DFT (LDA) run on Sr2RuNbO6 [I4/m] (remark: doubtful: it includes the strain energy of another functional's geometry) finished: heat of formation = -2.78 eV per atom
DFT (PBE) run on Ta2O5 [Cmmm], initial space group P2/m (remark: doubtful: it includes the strain energy of another functional's geometry) finished: heat of formation = -2.79 eV per atom; vs measured: Ta2O5 (phase not stated): formation enthalpy -2100 kJ/mol (298 K)
DFT (PBEsol) run on Rb2HCl [P4/mbm] (remark: doubtful: it includes the strain energy of another functional's geometry) finished: heat of formation = -1.03 eV per atom
rev-vdW-DF2 run on TiSnSe4 [P-3m1] finished: heat of formation = -0.71 eV per atom
DFT (LDA) run on Bi2SbTe2S [P-3m1] finished: heat of formation = -0.08 eV per atom
MACE-MPA-0 (machine-learned potential) run on 2H-CuAlO2 [P63/mmc] finished: heat of formation = -2.21 eV per atom
DFT (PBE) run on TaNbCN [P3m1] finished: heat of formation = -0.73 eV per atom
DFT (PBEsol) run on ordered NbAs0.75P0.25 [P1], P1 configuration, 44% heteroatomic pairs finished: heat of formation = -0.84 eV per atom
revPBE run on Nb4C3Al MAX phase (remark: doubtful: it includes the strain energy of another functional's geometry) finished: heat of formation = -0.63 eV per atom
DFT (PBE) run on Sn2CGe [P3m1] finished: heat of formation = 0.65 eV per atom
DFT (PBE) run on Cd5ZnSe6 [R3] finished: heat of formation = -0.64 eV per atom
DFT (LDA) run on Cs2InGaSe4 [I-42m] finished: heat of formation = -0.92 eV per atom
SevenNet-l3i5 (machine-learned potential) run on Cd2Hg2S3Se [Cm] finished: heat of formation = -0.40 eV per atom
DFT (PBE) run on ordered Mg0.25Zn0.75O [P3m1] finished: heat of formation = -1.88 eV per atom
DFT (PBEsol) run on CdZn2O3 [P3m1] finished: heat of formation = -1.28 eV per atom
DFT (r2SCAN) run on HfGeTe4 [Cmc21] finished: heat of formation = -0.53 eV per atom
DFT (PBEsol) run on CdSn2ZnO4 [I4mm] (remark: doubtful: it includes the strain energy of another functional's geometry) finished: heat of formation = -1.09 eV per atom
DFT (PBEsol) run on B2 NbRu [Pm-3m] finished: heat of formation = -0.15 eV per atom
DFT (PBEsol) run on tetragonal PbTiO3 [P4mm] (remark: doubtful: it relaxed to a cell whose proportions differ from the given one's by over 8%) finished: heat of formation = -2.36 eV per atom; vs measured: formation enthalpy -286.5 kcal/mol, or -2.485 eV/atom (distorted CaTiO3 type, 298 K)
DFT (r2SCAN) run on Ba2FeNbO6 [P4/mmm] (remark: not the ground state; doubtful: it includes the strain energy of another functional's geometry) finished: heat of formation = -2.78 eV per atom
DFT (r2SCAN) run on In7P4As3 [Cm] (remark: doubtful: it includes the strain energy of another functional's geometry) finished: heat of formation = -0.37 eV per atom
DFT (PBEsol) run on HfSi5Ge6 [P3m1] finished: heat of formation = 0.14 eV per atom
PBE+D3(BJ) run on Nb2S2SeTe [P3m1], P3m1 configuration, 27% heteroatomic pairs finished: heat of formation = -0.90 eV per atom
DFT (PBEsol) run on CaCdAsBr [P-6m2] finished: heat of formation = -0.91 eV per atom
PET-OMat-S (machine-learned potential) run on NiPtAg2Au4 [P4/mmm] finished: heat of formation = 0.03 eV per atom
SevenNet-l3i5 (machine-learned potential) run on Mg2Mn2SeTe3 [P3m1] (remark: not the ground state) finished: heat of formation = -0.50 eV per atom
DFT (PBEsol) run on Cr2FeCoO6 [R3] finished: heat of formation = -1.52 eV per atom
DFT (LDA) run on BaPbTi2O6 [Amm2] (remark: doubtful: it includes the strain energy of another functional's geometry) finished: heat of formation = -3.04 eV per atom
MACE-MPA-0 (machine-learned potential) run on RbTaO3 [Amm2] finished: heat of formation = -2.72 eV per atom
DFT (r2SCAN) run on cubic perovskite KGeI3 finished: heat of formation = -0.95 eV per atom
DFT (r2SCAN) run on ordered Ge0.25Si0.75O2 [P312], P312 configuration, 38% heteroatomic pairs finished: heat of formation = -2.68 eV per atom
DFT (PBE) run on BeSnAs2 [R3m] finished: heat of formation = -0.10 eV per atom